Within r2SCAN meta-GGA, Tm3Mn3Ga2Si (P-62m) is found to have a g(EF) of 0.44 per eV per atom.

BaGdF5 (C2/c) was studied in r2SCAN meta-GGA, where its effective mass of holes at an angle of 3° to [10−1] equals 7.7 m_0 and its effective mass of holes at an angle of 13° to [101] equals 15 m_0.

Within r2SCAN meta-GGA, Ca3Au8Sn3 (C2/m) is found to have a Bader partial charge averaged over Ca sites of 1.48 e, a Bader partial charge averaged over Au sites of -0.73 e and a Bader partial charge averaged over Sn sites of 0.46 e.

Within HSE06 hybrid DFT, Ti3Se4 (C2/m) is found to have an electron effective mass along the lightest direction of 0.35 m_0, an electron DOS mass mde of 2.0 m_0, an effective density of states in the conduction band at 300 K of 7.2e+19 per cm³, a hole effective mass mh* of 0.86 m_0, a smallest principal hole effective mass of 0.50 m_0 and an effective mass of holes mh along the highest-mass direction of 24 m_0.